First-principles data

compound & case & functional & remark & ε∞ (mean) \\
\hline
tetragonal (P42/nmc) HfO2 with Be on 9.38% of the cation sites and compensating vacancies on 4.69% of the O sites & stress-free, one quasi-random Hf29Be3O61 cell & GGA-PBEsol & not checked against measurements; the tetragonal cell is distorted, and is tetragonal only on average & 4.83 \\
Mg-doped tetragonal (P42/nmc) ZrO2 with Mg on 3.12% of cation sites and compensating vacancies on 1.56% of O sites & -2% biaxial strain relative to the polar phase's (111) plane, lowest-energy orientation for this phase, one Zr31MgO63 SQS cell & r²SCAN & not checked against measurements & 4.97 \\
Hf0.75Zr0.25O2 (polar orthorhombic Pca2₁) doped with Sc on 6.25% of the cation sublattice and charge-balanced by vacancies on 1.56% of O sites & 0 GPa, Hf23Zr7Sc2O63 quasirandom supercell, single configuration & r²SCAN+rVV10 & not checked against measurements & 4.77 \\
tetragonal (P42/nmc) ZrO2 with Ga on 6.25% of the cation sites and compensating vacancies on 1.56% of the O sites & clamped to the polar phase's (111) plane at -1% biaxial strain, in its own lowest orientation, one quasi-random Zr30Ga2O63 cell & DFT-LDA & not checked against measurements & 5.49 \\
La-doped tetragonal (P42/nmc) HfO2 with La on 6.25% of cation sites and compensating vacancies on 1.56% of O sites & -3% biaxial strain relative to the polar phase's (001) plane, lowest-energy orientation for this phase, one Hf30La2O63 SQS cell & r²SCAN & not checked against measurements; the tetragonal cell is distorted, and is tetragonal only on average & 4.73 \\
La-doped tetragonal (P42/nmc) ZrO2 with La on 12.5% of cation sites and compensating vacancies on 3.12% of O sites & 0 GPa, Zr28La4O62 quasirandom supercell, single configuration & r²SCAN & not checked against measurements; the tetragonal cell is distorted, and is tetragonal only on average & 4.97 \\
Mn-doped m-ZrO2 (P21/c), 6.25 cat% Mn, with 3.12% compensating O vacancies & 0 GPa, Zr30Mn2O62 quasirandom supercell, single configuration & r²SCAN+rVV10 & not checked against measurements & 4.84 \\
polar orthorhombic (Pca21) HfO2 with La on 12.5% of the cation sites and Ta on 12.5% of the cation sites & stress-free, one quasi-random Hf24La4Ta4O64 cell & r²SCAN+rVV10 & not checked against measurements; the polar phase is strongly distorted & 4.75 \\
polar orthorhombic (Pca21) Hf0.5Zr0.5O2 with Tb on 12.5% of the cation sites and compensating vacancies on 3.12% of the O sites & stress-free, one quasi-random Hf14Zr14Tb4O62 cell & GGA-PBEsol & not checked against measurements & 5.16 \\
monoclinic (P21/c) HfO2 with Ca on 6.25% of the cation sites and compensating vacancies on 3.12% of the O sites & stress-free, one quasi-random Hf30Ca2O62 cell & DFT-LDA & not checked against measurements & 4.84 \\
La-Mo co-doped m-ZrO2 (P21/c), 6.25 cat% La and 3.12 cat% Mo & 0 GPa, Zr29La2MoO64 quasirandom supercell, single configuration & DFT-LDA & not checked against measurements & 5.44 \\
tetragonal Hf0.5Zr0.5O2:Si (P42/nmc, Si at 3.12% of cations) & 0 GPa, Zr16Hf15SiO64 quasirandom supercell, single configuration & GGA-PBEsol & not checked against measurements & 5.34 \\
tetragonal (P42/nmc) ZrO2 with Ti on 9.38% of the cation sites & stress-free, one quasi-random Zr29Ti3O64 cell & GGA-PBEsol & not checked against measurements; the cell is held, and may deform if free & 5.67 \\
Be-doped m-ZrO2 (P21/c), 6.25 cat% Be, with 3.12% compensating O vacancies & 0 GPa, Zr30Be2O62 quasirandom supercell, single configuration & HSE & not checked against measurements & 4.34 \\
Pca21 Y:HfO2 (12.5% Y on the cation sublattice, 3.12% compensating V_O on the O sublattice, dopants filling adjacent (001) cation planes in sequence) & no external stress, supercell composition Hf28Y4O62 & HSE & not checked against measurements; a more distorted form of the stress-free polar phase is lower & 4.30 \\
polar orthorhombic (Pca21) Hf0.5Zr0.5O2 with La on 3.12% of the cation sites, Y on 3.12% of the cation sites and compensating vacancies on 1.56% of the O sites & stress-free, one quasi-random Hf15Zr15LaYO63 cell & HSE & not checked against measurements & 4.51 \\
monoclinic (P21/c) Hf0.5Zr0.5O2 with Y on 6.25% of the cation sites, Sc on 6.25% of the cation sites and compensating vacancies on 3.12% of the O sites & stress-free, one quasi-random Hf14Zr14Y2Sc2O62 cell & HSE & not checked against measurements & 4.26 \\
ZrO2 (polar orthorhombic Pca2₁) doped with Fe on 12.5% of the cation sublattice and charge-balanced by vacancies on 3.12% of O sites & 0 GPa, Zr28Fe4O62 quasirandom supercell, single configuration & HSE & not checked against measurements; the polar phase is strongly distorted & 4.69 \\
polar o-Hf0.5Zr0.5O2 co-doped with cation-site Ta (6.25%) and anion-site N (3.12%) & 0 GPa, Hf15Zr15Ta2O62N2 quasirandom supercell, single configuration & DFT-LDA & not checked against measurements & 5.52 \\
Sr-doped m-ZrO2 (P21/c), 3.12 cat% Sr, with 1.56% compensating O vacancies & 0 GPa, Zr31SrO63 quasirandom supercell, single configuration & DFT-LDA & not checked against measurements & 5.23 \\
tetragonal (P42/nmc) ZrO2 with Ti on 6.25% of the cation sites & clamped to the polar phase's (111) plane at +3% biaxial strain, in its own lowest orientation, one quasi-random Zr30Ti2O64 cell & GGA-PBEsol & not checked against measurements; the tetragonal cell is distorted, and is tetragonal only on average & 5.54 \\
Sc-doped tetragonal (P42/nmc) ZrO2 with Sc on 6.25% of cation sites and compensating vacancies on 1.56% of O sites & -3% biaxial strain relative to the polar phase's (111) plane, lowest-energy orientation for this phase, one Zr30Sc2O63 SQS cell & DFT-LDA & not checked against measurements & 5.50 \\
(Y,Ge):ZrO2, tetragonal P42/nmc, 12.5% Y plus 6.25% Ge cation-site substitution with compensating vacancies on 3.12% of O sites & 0 GPa, Zr26Y4Ge2O62 quasirandom supercell, single configuration & r²SCAN+rVV10 & not checked against measurements & 4.87 \\
polar orthorhombic (Pca21) ZrO2 with Cd on 3.12% of the cation sites and compensating vacancies on 1.56% of the O sites & stress-free, one quasi-random Zr31CdO63 cell & GGA-PBEsol & not checked against measurements & 5.49 \\
polar orthorhombic (Pca21) HfO2 with La on 12.5% of the cation sites and compensating vacancies on 3.12% of the O sites, with the dopants clustered on neighbouring sites & stress-free, Hf28La4O62 cell & r²SCAN & not checked against measurements; the polar phase is strongly distorted & 4.62 \\
tetragonal P42/nmc phase of Hf0.75Zr0.25O2 with 6.25% of the O sublattice left vacant without charge compensation & 0 GPa, Hf24Zr8O60 quasirandom supercell, single configuration & HSE & not checked against measurements; the cell is held, and may deform if free & 5.35 \\
Be-doped m-ZrO2 (P21/c), 3.12 cat% Be, with 1.56% compensating O vacancies & 0 GPa, Zr31BeO63 quasirandom supercell, single configuration & r²SCAN+rVV10 & not checked against measurements & 4.80 \\
HfO2 (polar orthorhombic Pca2₁) doped with Y on 18.8% of the cation sublattice and charge-balanced by vacancies on 4.69% of O sites & 0 GPa, Hf26Y6O61 quasirandom supercell, single configuration & GGA-PBEsol & not checked against measurements; the polar phase is strongly distorted & 4.92 \\
m-HfO2 (space group P21/c) with substitutional La at 6.25% and Al at 6.25% of cation sites plus charge-compensating vacancies at 3.12% of O sites & 0 GPa, Hf28La2Al2O62 quasirandom supercell, single configuration & GGA-PBEsol & not checked against measurements & 4.83 \\
polar orthorhombic (Pca21) HfO2 with Ce on 3.12% of the cation sites & stress-free, one quasi-random Hf31CeO64 cell & HSE & not checked against measurements & 4.46 \\
Er-doped tetragonal (P42/nmc) HfO2 with Er on 12.5% of cation sites and compensating vacancies on 3.12% of O sites & 0 GPa, Hf28Er4O62 quasirandom supercell, single configuration & r²SCAN+rVV10 & not checked against measurements; the tetragonal cell is distorted, and is tetragonal only on average & 4.65 \\
tetragonal (P42/nmc) Hf0.5Zr0.5O2 with Lu on 18.8% of the cation sites and compensating vacancies on 4.69% of the O sites & stress-free, one quasi-random Hf13Zr13Lu6O61 cell & r²SCAN+rVV10 & not checked against measurements; nearer to cubic than to tetragonal & 4.74 \\